Calculated properties

## Pd1 Pt1 Se3 Te1 (Pc, monoclinic), biaxially strained by +2% in the (001) plane
LDA results
density of states within about 0.4 eV of the Fermi energy: 0.262 states/eV per atom

## Al3 Ga4 N8 Sc1 (Pm, monoclinic), -2% axial strain in the [100] direction
r²SCAN results
longest Sc–X distance (X = first-shell neighbor): 2.116 Å
average transverse strain: 0.535 %